{"compound": "gaseous MoCpF", "system": "name: (cyclopentadienyl)fluoromolybdenum", "method": "ωB97M-V//ωB97X-D3(BJ)", "Mo 4d character of the orbital vacated on vertical ionization [%]": 85, "C 2p character of the orbital vacated on vertical ionization [%]": 14, "RMS radius of the orbital vacated by vertical ionization [Å]": 1.4}
{"compound": "amorphous In-Ga-Zn-O (In:Ga:Zn = 4:2:3)", "system": "In atom (neighbours O at 2.03, 2.08, 2.09 and 2.54 Å; nearest metal Ga at 3.05 Å; 1.94 Å from the defect) with the most spin in its sphere at an O vacancy (charge +1; the missing O was bonded to 2 In and 2 Zn; nearest metals In at 1.9 Å, Zn at 2.2 Å, In at 2.3 Å, Zn at 2.6 Å and In at 3.4 Å)", "method": "HSE06 on r2SCAN geometries", "remark": "not checked against measurements; a learned potential made the glass; this method's Ga and In couplings were 30 to 70% too small in two measured radicals; the isotropic part lacks core polarization; this form is never the stable one in HSE06", "isotropic ¹¹⁵In HFCC [MHz]": 2596, "smallest-magnitude principal value of the ¹¹⁵In hyperfine tensor [MHz]": 2513, "middle eigenvalue of the In-115 hyperfine matrix (ordered by magnitude) [MHz]": 2516, "principal hyperfine parameter A_ii of ¹¹⁵In (largest in magnitude) [MHz]": 2759}
{"compound": "layered hexagonal polymorph of Al0.67Sc0.33N (kept unbuckled) with calcium on 6.25% of the metal sites and 2.08% of the nitrogen sites vacant for charge balance", "system": "stress-free, one quasi-random Al29Sc16Ca3N47 cell", "method": "r2SCAN+rVV10", "effective coordination number of nitrogen": 4.4, "average bond length of N [Å]": 2.021}
{"compound": "the gas-phase dissociation AlMeBr → AlMe + Br", "method": "r2SCAN-D4//ωB97X-D3(BJ)", "remark": "not checked against measurements", "ΔE_diss(0 K) [eV]": 3.30}
{"compound": "Sb-doped polar orthorhombic Hf0.5Zr0.5O2 (Pca2₁) with Sb on 12.5% of cation sites and charge-compensating vacancies on 3.12% of O sites", "system": "stress-free, one quasi-random Hf14Zr14Sb4O62 cell", "method": "r²SCAN", "remark": "not checked against measurements", "cell parameter a [Å]": 5.345, "unit-cell parameter b [Å]": 5.085, "c-axis length [Å]": 5.112}
{"compound": "Al3Pd5", "space_group": "Pbam", "system": "r2SCAN structure, axes c < a < b", "method": "HSE06 + Boltzmann transport with a constant mean free path", "remark": "the same calculation in r2SCAN missed its lab check", "apparent carrier conc. n_Hall at 295 K (from magnitude of avg. R_H) [×10²² cm⁻³]": 1.57, "μ_Hall/ℓ (T = 295 K, MFP ℓ in nm) [cm² V⁻¹ s⁻¹]": 2.24}
{"compound": "amorphous SiO2 with 4.1 OH/nm²", "system": "reaction OH* + EtOH → OEt* + H2O (EtOH = ethanol), 1.45 nm² cell, gas at 10 Pa", "method": "transition-state theory on ωB97M-V//r2SCAN+rVV10", "remark": "r2SCAN+rVV10 missed its lab check on sticking probabilities; a higher saddle may lie on the way; one patch of a glass that a learned potential made; the saddle covers only part of the step; the slab has a lower form", "log10 of the net turnover frequency in s⁻¹ at 150 °C, neglecting competing reactions": -6.4, "log10 of the net turnover frequency in s⁻¹ at 250 °C, neglecting competing reactions": -5.4, "log10 of the net turnover frequency in s⁻¹ at 350 °C, neglecting competing reactions": -4.7, "log10 of the net turnover frequency in s⁻¹ at 450 °C, neglecting competing reactions": -4.2}
{"compound": "AlN(10-10) surface with each top-layer Al capped by one NH2 and each top-layer N by one H", "system": "band of the C-H stretch of CH2 bonded to C and N (the 3rd highest in wavenumber of 3 such; 4 modes per cell) at the reacting site after the step N-H* + Hf(NEtMe)4 → N-Hf(NEtMe)3* + HNEtMe, 0.9 nm² cell", "method": "GGA-PBEsol", "remark": "not checked against measurements; the product may have lower forms", "infrared intensity I_⊥ (per cell, field perpendicular to the surface plane) [km/mol]": 69}
{"compound": "beta-silicon nitride", "system": "Ir_{Si} defect, net spin 0 μB at charge +1 and 1 μB at charge 0", "method": "HSE", "remark": "such energies were too low in their lab check", "vertical emission energy for radiative capture of an electron by the defect in charge state +1 [eV]": 3.39, "Franck-Condon photoionization energy for electron release from charge 0 [eV]": 4.90, "vertical emission energy for radiative capture of a hole by the defect in charge state 0 [eV]": 0.87, "vertical absorption energy for exciting a valence band electron to the defect at charge +1 [eV]": 2.38}
{"compound": "a-InGaZnO4", "system": "In atom (with a share of the trapped electrons; neighbours O at 2.10, 2.14 and 2.15 Å; nearest metal In at 2.87 Å; 3.4 Å from the defect) at interstitial H (charge -1; as a hydroxyl; nearest metals Ga at 2.4 Å, Ga at 2.4 Å, Zn at 2.6 Å, Zn at 3.1 Å and Zn at 3.1 Å)", "method": "LAK ΔSCF on r2SCAN geometries", "remark": "not checked against measurements; a learned potential made the glass; metals trap two of the electrons, and in HSE06 such forms are almost never as stable as charge +1; includes a lasting rearrangement of the glass; without the cell's charged background, about 0.2 eV higher per unit of positive charge", "In 3d chemical shift in binding energy, referenced to the average of all In sites in the defect-free film [eV]": -0.44}
{"compound": "copper dialuminide", "space_group": "I4/mcm", "system": "Sb_{Cu} defect", "method": "PBEsol + defect scattering theory", "remark": "not checked against measurements", "Tr(Δρ_0)/(3c) (c → 0) [μΩ cm per at.%]": 3.88}
{"compound": "clean InAs(110)", "system": "etch step HBr(g) → Br (on 1 In) + H (on 1 As) (HBr splitting its H-Br bond, starting over In and As), 1.57 nm² cell", "method": "ωB97M-V//r2SCAN+rVV10", "remark": "not checked against measurements", "barrier height measured from the adsorbed state [eV]": 0.48, "energy of the TS referenced to the separated reactants [eV]": 0.07, "E_a,rev [eV]": 1.54, "max_(i<j) (E_j − E_i) along the reaction path [eV]": 0.48}
{"compound": "dissociative electron attachment to gas-phase Te(OH)2 forming OH⁻ and Te(OH)", "method": "r2SCAN-D4//ωB97X-D3(BJ)", "remark": "not checked against measurements", "E_th (thermochemical, 0 K) [eV]": 1.16}
{"compound": "H⁻ formation from gaseous WHCl5 by electron-induced ion-pair dissociation, leaving WCl5⁺", "method": "r2SCAN-D4//ωB97X-D3(BJ)", "remark": "not checked against measurements", "E_th (thermochemical, 0 K) [eV]": 9.09}
{"compound": "single aluminum atom substituted into the ruthenium lattice 3.0 Å beneath the (10-10) face", "method": "rev-vdW-DF2", "Al height above the topmost atoms of the clean surface [Å]": -3.03, "Al off-centering distance [Å]": 0.03, "shortest d(Al–Ru) [Å]": 2.66, "Bader charge on Al [e]": 1.92, "maximum displacement of the host atoms [Å]": 0.03}
{"compound": "gaseous Mo(CO)3", "system": "name: tricarbonylmolybdenum", "method": "B2GP-PLYP-D3(BJ)//ωB97X-D3(BJ)", "remark": "this method's mean absolute error is over its lab check's limit", "adiabatic ionization energy (AIE) [eV]": 8.25}
{"compound": "a-Ga2O3", "system": "O atom (bonded to 3 Ga; 3.36 Å from the defect) at interstitial H (charge -1; as a hydroxyl; nearest metals Ga at 2.3 Å, Ga at 2.5 Å, Ga at 2.6 Å, Ga at 2.9 Å and Ga at 3.2 Å)", "method": "r²SCAN", "remark": "such values missed their lab check; a learned potential made the glass; metals trap two of the electrons, and in HSE06 such forms are almost never as stable as charge +1; includes a lasting rearrangement of the glass", "¹⁷O quadrupole coupling constant (C_Q) [MHz]": 5.75, "EFG asymmetry parameter η": 0.51}
{"compound": "bond-breaking step Al(CH3CH(CH2)CH3)F2_ads → Al(CH3CH(CH2)CH3)F_ads + F_ads on the Al/Ni-terminated NiAl(110) slab", "method": "optB88-vdW//rev-vdW-DF2", "remark": "the same calculation in rev-vdW-DF2 missed its lab check; no saddle was found on the path; the top lies below the separated reactants or products", "maximum energy along the proposed reaction path, relative to the adsorbed reactant [eV]": 0.68, "apparent barrier along the proposed path, referenced to the gas-phase reactant [eV]": -1.33}
{"compound": "amorphous ternary oxide containing gallium and zinc in a mole ratio of 1 to 1", "system": "O atom (bonded to 2 Ga and 1 Zn; 2.71 Å from the defect) at interstitial H (charge +1; as a hydroxyl; nearest metals Zn at 2.3 Å, Zn at 2.4 Å, Zn at 2.5 Å, Zn at 2.8 Å and Zn at 3.2 Å)", "method": "HSE06 on r2SCAN geometries", "remark": "such values missed their lab check; a learned potential made the glass", "¹⁷O quadrupole coupling constant (C_Q) [MHz]": 5.53}
{"compound": "gas-phase ion-pair formation e⁻ + SiHMe2Cl → SiHMe2⁺ + Cl⁻ + e⁻", "method": "B2GP-PLYP-D3(BJ)//ωB97X-D3(BJ)", "remark": "not checked against measurements", "E_th (thermochemical, 0 K) [eV]": 8.03}
{"compound": "pseudomorphic Hf on single-layer WSe2", "method": "GGA-PBEsol", "remark": "the same calculation in r2SCAN+rVV10 missed its lab check on wetting", "layer 1 addition energy per atom, relative to the equilibrium bulk metal (negative: wets) [eV]": 1.68, "formation energy per atom of monolayer 2 relative to the unstrained bulk metal [eV]": -0.40, "formation energy per atom of monolayer 3 relative to the unstrained bulk metal [eV]": 0.12, "Δγ = (E_ML/sub − E_sub − N E_bulk)/A [J m⁻²]": 2.91, "monolayer binding energy per adatom, relative to atoms in vacuum, for the first ML (> 0 if bound) [eV]": 5.38}
{"compound": "iridium (211) surface with adsorbed C2H4", "system": "1.09 nm² cell", "method": "optB88-vdW//rev-vdW-DF2", "mean energy of adsorption per adsorbed species at 0.9 nm⁻² (more negative = stronger binding, zero = unbound) [eV]": -1.94, "mean energy of adsorption per adsorbed species at 1.8 nm⁻² (more negative = stronger binding, zero = unbound) [eV]": -1.95, "mean energy of adsorption per adsorbed species at 2.7 nm⁻² (more negative = stronger binding, zero = unbound) [eV]": -1.95, "mean energy of adsorption per adsorbed species at 3.7 nm⁻² (more negative = stronger binding, zero = unbound) [eV]": -1.80, "mean energy of adsorption per adsorbed species at 5.5 nm⁻² (more negative = stronger binding, zero = unbound) [eV]": -1.48, "mean energy of adsorption per adsorbed species at 6.4 nm⁻² (more negative = stronger binding, zero = unbound) [eV]": -1.23}
{"compound": "gaseous RhMe(CO)2⁺", "system": "doublet, cation of: dicarbonyl(methyl)rhodium", "method": "ωB97X-D3(BJ)", "shortest Rh–C bond length (central atom to ligand) [Å]": 2.009, "longest center-to-ligand Rh–C distance [Å]": 2.036, "smallest C–Rh–C valence angle [deg]": 87, "widest angle at rhodium between two Rh–C bonds [deg]": 176}
{"compound": "cubic La2O3", "space_group": "Ia-3", "system": "Si on La's site, on the 24d site with 6 O neighbours at a mean 2.45 Å, with the pure elements as reservoirs", "method": "rev-vdW-DF2 with HSE06 band edges", "remark": "not checked against measurements", "formation energy ΔE_f with the Fermi level at the center of the bandgap [eV]": 2.75, "most stable charge state with the Fermi level at midgap [e]": 1}
{"compound": "the reaction SiH2Cl* → SiHCl* + H* on Rh(211)", "method": "harmonic transition-state theory on RPBE//rev-vdW-DF2", "remark": "a bond is so stretched that an adsorbate may be little more than its pieces", "lg(k_fwd/s⁻¹) at 200 °C": 12.9, "lg(k_fwd/s⁻¹) at 300 °C": 12.9, "lg(k_fwd/s⁻¹) at 400 °C": 12.9}
{"compound": "Ga-substituted 4H-SiC (P63mc, 2.78% of C atoms replaced, dopant density 1.3×10²¹ cm⁻³)", "system": "periodic array of neutral dopants, site beside 4 Si (hexagonal), at the undoped r2SCAN lattice, site symmetry 3m, no spin-orbit coupling", "method": "LAK on r2SCAN geometries", "remark": "not checked against measurements; another form is close in energy, and other methods may prefer it", "change in CBM energy due to doping, with the host atom cores as reference [eV]": -0.022, "conduction-band-edge spectral weight after doping [%]": 94, "Ga share of the CB edge [%]": 4.0, "E_c(minority spin) − E_c(majority spin) [eV]": 0.014}
{"compound": "gas-phase I-loss channel [MoCl3I]⁺ → [MoCl3]⁺ + I", "method": "ωB97M-V//ωB97X-D3(BJ)", "remark": "not checked against measurements", "D(0 K) [eV]": 2.32}
{"compound": "gas-phase DI channel e⁻ + InH2(OH2) → 2e⁻ + InH(OH2)⁺ + H", "method": "PBE0-D3(BJ)//ωB97X-D3(BJ)", "remark": "not checked against measurements", "E_th (thermochemical, 0 K) [eV]": 8.62}
{"compound": "pristine Mo(110)", "system": "reaction Mo(PhEt)2 → C16H19Mo* + H* (by C-H scission; Mo(PhEt)2 = bis(ethylbenzene)molybdenum) at a full inhibitor layer of butanethiol (bound by BuSH → C4H9S* + ½ H2; 5.9 per nm²), 1.54 nm² cell, gas at 10 Pa", "method": "transition-state theory on rev-vdW-DF2//r2SCAN+rVV10", "remark": "not checked against measurements; a structure isn't fully relaxed; from a constrained structure, not a true saddle; the inhibitors move aside, over an unknown barrier; with estimated vibrations", "decadic logarithm of the reaction probability per incident molecule at 250 °C": -46.2}
{"compound": "polar orthorhombic (Pca21) HfO2", "system": "(101) film at -1% biaxial strain, single domain, axis 1 the long one and 3 along the polarization as counted from fluorite", "method": "r²SCAN", "remark": "not checked against measurements", "piezoelectric tensor component e33 [C/m²]": -1.36, "piezoelectric tensor component e31 [C/m²]": -1.69, "piezoelectric tensor component e32 [C/m²]": -1.56, "piezoelectric tensor component e15 [C/m²]": -0.27, "piezoelectric tensor component e24 [C/m²]": 0.63}
{"compound": "the gas-phase dissociative ionization e⁻ + AlHFCl → AlHCl + F⁺ + 2 e⁻", "method": "PBE0-D3(BJ)//ωB97X-D3(BJ)", "remark": "not checked against measurements", "E_th (thermochemical, 0 K) [eV]": 23.88}
{"compound": "Ca-doped polar orthorhombic Hf0.5Zr0.5O2 (Pca2₁) with Ca on 3.12% of cation sites and charge-compensating vacancies on 1.56% of O sites", "system": "(111) film at -3% biaxial strain, one quasi-random Zr16Hf15CaO63 cell, uniform polarization reversal with oxygen crossing the cation planes, through Pbcm", "method": "r2SCAN+rVV10", "volume per cation site (TS) [Å3]": 32.04, "calculated bandgap energy (at the transition state) [eV]": 3.8}